Simulation summary

With PET-MAD-S 1.6+D3(BJ) (machine-learned potential), we obtain for CCl3F3Ge [C2/m] a heat of formation of -1.40 eV/atom.

With RPA@r2SCAN, we obtain for Li3N [Cmcm] a heat of formation of -0.44 eV/atom. Measurements on Li3N (P6/mmm) find a formation enthalpy of -0.428 eV/atom (298 K).

With PBEsol, we obtain for ZrIrSi [P-62m] a heat of formation of -1.14 eV/atom.

Calculations on Nb3Ru4Zn [R-3m] with PBEsol yield a heat of formation of -0.29 eV/atom.

Calculations on Mg2Ru3O8 [C2/m] with MACE-MPA-0 (machine-learned potential) yield a heat of formation of -1.58 eV/atom.

With PBEsol, we obtain for In4Ge3 [R-3m] a heat of formation of 0.12 eV/atom.

With PET-OMat-S (machine-learned potential), we obtain for Au2Pb3 [P63/mmc] a heat of formation of -0.09 eV/atom.

With HSE06, we obtain for Mn3Fe2Pd [P3m1] (remark: not the ground state) a heat of formation of 0.04 eV/atom.